## methylated a-SiO2 representing SiOCH, with surface densities of 2.8 nm⁻² for Si-CH3 and 1.4 nm⁻² for OH, reaction O-H* + Si2H6 → O-SiH3* + SiH4, 1.45 nm² supercell
HSE06-D3(BJ)//r2SCAN+rVV10 results
remark: r2SCAN+rVV10 missed its lab check on barriers; one patch of a glass that a learned potential made; the slab may have a lower form
activation energy Ea referenced to the adsorbed state: 1.92 eV
ETS relative to the separated reactants: 1.35 eV